{"formula": "Al2In2P3As", "sg": "Cmm2, orthorhombic", "case": "neutral Al-on-In antisite, 32-atom supercell, referenced to the pure elements", "xc": "DFT (r2SCAN)", "ΔE_f [eV]": -0.7}
{"formula": "MgRuGa", "sg": "Amm2", "case": "(100) surface, 6.3 Å film", "xc": "mBEEF", "density of states N(E) averaged over approximately E_F ± 0.2 eV [states/eV per atom]": 0.689}
{"formula": "Al2CrNb3C2", "sg": "P3m1, trigonal", "xc": "hybrid DFT (HSE06)", "remark": "doubtful: it includes the strain energy of another functional's geometry", "heat of formation [eV atom⁻¹]": -0.4}
{"formula": "Al4In2N5As", "sg": "P3m1, trigonal", "case": "Zn on the In site (site 1 of 2), substitution level 1/6", "xc": "DFT (r2SCAN)", "lattice constant a [Å]": 3.327, "lattice constant c [Å]": 16.97, "average distance from the dopant site to its 4 nearest neighbors [Å]": 2.034, "relative change in volume per atom [%]": -2.028}